Computed values

formula	symmetry	system	theory	remark	E_surf [J/m^2]
Cd3 S1 Se2	Immm, no. 71	(001) surface, 5.9 Å thick	DFT-PBEsol	-	0.63
ordered Mg0.6Zn0.4O	C2/m, no. 12	(100) surface, 17.3 Å thick	TPSS	doubtful: it includes the strain energy of another functional's geometry	2.72
Cl1 Cu1 Ga1 P1	R3m, no. 160	(11-20) surface, 7.7 Å thick	SevenNet-l3i5+D3(BJ) (machine-learned potential)	-	0.61
ordered PbS0.8Se0.2	R-3m, no. 166	(11-20) surface, 4.2 Å thick	DFT-PBE	doubtful: it includes the strain energy of another functional's geometry	0.19
D022-TiGa3	I4/mmm	(100) surface, 3.7 Å film	PET-OMat-S (machine-learned potential)	-	1.28
Al1 Mo3	Immm, no. 71	(010) surface, 8.8 Å thick	DFT-PBE	-	2.38
beta-Ga2O3	C2/m	(100) surface, 17.7 Å film	RPBE+D3	doubtful: it includes the strain energy of another functional's geometry	0.56
RhPb2	I4/mcm	(101) surface, 6.6 Å film	DFT-r2SCAN	-	0.60